bismuth zinc titanate (space group P312) by r2SCAN+D4 => bulk modulus 150 GPa
CuCdSbSe3 (space group P2_13) by r2SCAN+rVV10 => bulk modulus 20 GPa
AgAl4GeSb3 (space group P-43m) by r2SCAN+D4 => bulk modulus 62 GPa
CuAlW2N4 (space group Pnnm) by r2SCAN meta-GGA => bulk modulus 302 GPa